crystal; symmetry; theory; result
Ba₂AuTaO₆; No. 11; HSE06 with spin-orbit coupling where it matters, averaged at 300 K, over all directions; HSE06 mean hole effective mass m_h* 2.00 m₀
Cu2S3; Fdd2; r2SCAN+rVV10; E_f -0.09 eV atom⁻¹